Calculations on Al2CCuTa3 (Fd-3m, No. 227) with DFT-r2SCAN yield a bulk modulus of 207 GPa. With DFT-r2SCAN, we obtain for MgN4Sc4 (I4/mmm, No. 139) a bulk modulus of 161 GPa. Calculations on BiEr3MgSe3 (Pm-3m, No. 221) with r²SCAN+rVV10 yield a bulk modulus of 72 GPa. Calculations on AlGaK2Se4 (C2/c, No. 15) with DFT-r2SCAN yield a bulk modulus of 28 GPa. With DFT (LDA), we obtain for PtSbSe (P213, No. 198) a bulk modulus of 122 GPa. Calculations on O5Sb2Sr2 (P21/m, No. 11) with DFT-r2SCAN yield a bulk modulus of 49 GPa. With r²SCAN+U, we obtain for Fe6O7 (P21/c, No. 14) a bulk modulus of 171 GPa. Calculations on AsCuTe (Pnma, No. 62) with DFT-r2SCAN yield a bulk modulus of 60 GPa. With DFT-r2SCAN, we obtain for Mo5B6 (Cmmm) a bulk modulus of 324 GPa. With DFT-PBEsol, we obtain for TiW (Fd-3m, No. 227) a bulk modulus of 209 GPa. With r²SCAN+rVV10, we obtain for BaO7PbV2 (P21/c, No. 14) a bulk modulus of 49 GPa. Calculations on Ge2HN3 (P-3, No. 147) with DFT-r2SCAN yield a bulk modulus of 87 GPa.